First-principles data

Task: estimate the r²SCAN result for a neutral Hf-on-Rh antisite in MgHfRh4Zn2 (P4/mmm) (32-atom cell).
Answer: density of states within about 0.4 eV of the Fermi level 0.317 states/eV per atom

Task: estimate the r²SCAN result for a neutral Pt interstitial in Ba2CaPt7B2 (C2/m) (36-atom cell).
Answer: largest shift of a host atom 1.606 Å

Q: What does PET-OMat-S (machine-learned potential) give for TaRu2 (I41/amd) (remark: without LO-TO splitting)?
A: The top optical phonon is 219 cm-1.

Q: What does r²SCAN give for the (010) surface of CuPdBiSe3 (P212121) (7.9 Å film)?
A: The electron affinity is 5.03 eV.

Q: What does HSE give for the Rh2CrTe4(1 1 0) surface (C2/m, No. 12) (11.3 Å film) (remark: doubtful: it includes the strain energy of another functional's geometry)?
A: The surface energy is 0.71 J/m2.

Q: What does r²SCAN give for V2CaO5 (Pmmn, No. 59)?
A: The largest spin moment on one atom is 0.979 μB.

Task: estimate the HSE12s result for Al11Co (P-3m1, No. 164).
Answer: density of states within about 0.4 eV of the Fermi level 0.338 states/eV per atom, spin polarisation near the Fermi level 2.11 % and largest spin moment on one atom 1.875 μB

Task: estimate the LDA result for the Cu5ScY4(1 1 0) surface (P4/mmm, No. 123) (4.8 Å film) (remark: doubtful).
Answer: density of states within about 0.2 eV of the Fermi level 1.084 states/eV per atom

Task: estimate the BEEF-vdW result for Au incorporated on the Rh sublattice (Au_Rh) (site 2 of 3) in NiRh4La2As3 (C222, No. 21) (1 in 12).
Answer: density of states within about 0.4 eV of the Fermi level 0.810 states/eV per atom, spin polarisation near the Fermi level -8.01 %, net spin moment of the cell 1.743 μB and largest spin moment on one atom 0.380 μB

Task: estimate the r2SCAN+SOC result for Ge incorporated on the Si sublattice (Ge_Si) (next to 7 Hf, 1 Ni and 1 Si) in NiHf3Si3 (C2/m, No. 12) (1 in 18) (remark: doubtful: it includes the strain energy of another functional's geometry).
Answer: substitution energy 0.39 eV

Q: What does GGA-PBEsol give for the Zn2HgMg2Se5(11-20) surface (R3m, No. 160) (8.3 Å film)?
A: The electron affinity is 4.12 eV.

Task: estimate the r²SCAN result for the (10-10) surface of BaRh2Zn (R-3m) (7.7 Å film).
Answer: density of states within about 0.2 eV of the Fermi level 0.837 states/eV per atom